Calculated properties

When the etch step (*O)3SiF + HF(g) + H2O(g) → (*O)2SiF2 + *OH + H2O(g) (HF breaking the Si-O back bond, with H2O as the proton's relay) on α-quartz SiO2(10-10) with 7.6 vicinal silanols per nm² (simulation cell with a 1.31 nm² cross-section parallel to the surface) is calculated with transition-state theory on ωB97M-V//r2SCAN+rVV10 (remark: r2SCAN+rVV10 missed its lab check on barriers; a higher saddle may lie on the way; a lower path may exist; the reference surface relaxed to a lower form), the common logarithm of the elementary-step rate constant in s⁻¹ at 25 °C, referenced to the adsorbed state is -16.3, the common logarithm of the elementary-step rate constant in s⁻¹ at 250 °C, referenced to the adsorbed state is -4.5 and the common logarithm of the elementary-step rate constant in s⁻¹ at 600 °C, referenced to the adsorbed state is 1.7.

When the gas-phase reaction InMe2Cl → InMe2 + Cl is calculated with ωB97M(2)//PBE0-D3(BJ) (remark: not checked against measurements), the bond dissociation enthalpy, ΔH_298 is 422.6 kJ/mol.

We ran B2GP-PLYP-D3(BJ)//ωB97X-D3(BJ) on the gas-phase dissociative ionization e⁻ + TMDSO → CH3SiHOSiH(CH3)2⁺ (rearranged) + CH3 + 2 e⁻ (parent molecule: 1,1,3,3-tetramethyldisiloxane) (remark: not checked against measurements) and found that its thermochemical onset at 0 K is 10.06 eV.

We ran ωB97M-V//ωB97X-D3(BJ) on the gas-phase dissociation AlMe2(OiPr)⁻ → AlMe(OiPr) + CH3⁻ (remark: not checked against measurements; the ion is at best metastable) and found that its energy of dissociation at 0 K is 3.40 eV.

When ReO2Br → ReO2 + Br (gas phase) is calculated with CCSD(T)//ωB97X-D3(BJ) (remark: not checked against measurements; some of this molecule's thresholds have a large triples correction), the BDE(0 K) is 4.15 eV.

We ran DD-PBE0 on HSE06 geometries on a N–H defect pair (N(O)–H(i)) in hafnon (hafnium orthosilicate) (charge +1, spin 1/2, about C1 symmetry, nucleus: Hf with 7 O at 2.04 to 2.30 Å, 1 N at 2.23 Å and 1 H at 2.55 Å, 2.23 Å from the atom with the most spin) (remark: this charge is never the stable one) and found that its spin density integrated over the atom's Voronoi cell is -0.010 electrons.

When the gas-phase ion-pair formation e⁻ + MoCl4(NEtMe) → MoCl3(NEtMe)⁺ + Cl⁻ + e⁻ is calculated with B2GP-PLYP-D3(BJ)//ωB97X-D3(BJ) (remark: not checked against measurements; spin-contaminated), the thermochemical onset at 0 K is 6.39 eV.

When an interstitial O2 molecule in amorphous In-Ga-Zn oxide (In:Ga:Zn = 1:1:2) is calculated with HSE06 (relaxed in HSE06) (remark: a learned potential made the glass; not checked against measurements, and a related check on crystals missed), the SD of ε(0/-2) over sites next to voids is 0.25 eV, the SD of ε(0/-1) over sites next to voids is 0.24 eV and the SD of ε(-1/-2) over sites next to voids is 0.38 eV.